DFT results

CrNi3S4 (P-43m, No. 215) | r²SCAN+rVV10 | average volume per atom 17 Å³ per atom
Pb2OFBr (Cmme) | DFT (PBEsol) | average volume per atom 21 Å³ per atom
Zr2AuP (Amm2, No. 38) | r2SCAN meta-GGA | average volume per atom 19 Å³ per atom
Sr3CaS2O2 (P4/mmm, No. 123) | DFT (PBEsol) | average volume per atom 22 Å³ per atom